Calculated properties

Within MACE-MPA-0+D3(BJ) (machine-learned potential), SnGeO4 [P21/c] is found to have an energy of formation of -1.88 eV/atom.
Within PET-OMat-S (machine-learned potential), Li3LaBi2 [P-3m1] is found to have an energy of formation of -0.72 eV/atom.
Within DFT-PBE, α-Mg3Bi2 [P-3m1] is found to have an energy of formation of -0.22 eV/atom. As measured, it has a formation enthalpy of -36.5 kcal/mol, or -0.317 eV/atom.
Within PBEsol+D3, BiSbTe3 [R3m] (remark: doubtful: it includes the strain energy of another functional's geometry) is found to have an energy of formation of -0.16 eV/atom.
A sheet of Ga2AsI [Cm] (1 layer) was studied in PBEsol+D3(BJ) (remark: doubtful: it includes the strain energy of another functional's geometry), where its energy of formation equals -0.12 eV/atom.
Within MACE-MPA-0+D3(BJ) (machine-learned potential), Ge2 Mg3 O8 Zn1 [P-3m1] is found to have an energy of formation of -2.28 eV/atom.
Within DFT-PBEsol, Ag2 Cu1 Se4 Ta1 [P-42m] is found to have an energy of formation of -0.42 eV/atom.
Hf2 S2 Se1 Te1 [Pm] was studied in rev-vdW-DF2 (remark: doubtful: it includes the strain energy of another functional's geometry), where its energy of formation equals -1.45 eV/atom.
Within SevenNet-0 (machine-learned potential), Bi1 Na1 S1 Se1 [Pmn2_1] is found to have an energy of formation of -0.62 eV/atom.
Within DFT-PBE, GeSiO4 [P21/c] is found to have an energy of formation of -2.07 eV/atom.
C3 N2 Nb4 Ta1 [Amm2] was studied in PET-MAD-S 1.6 (machine-learned potential), where its energy of formation equals -0.81 eV/atom.
cubic germanium(II) telluride [Fm-3m] was studied in DFT-r2SCAN (remark: doubtful: it includes the strain energy of another functional's geometry), where its energy of formation equals 0.00 eV/atom. Experiment gives GeTe (R3m) a formation enthalpy of -7.8 kcal/mol (298 K).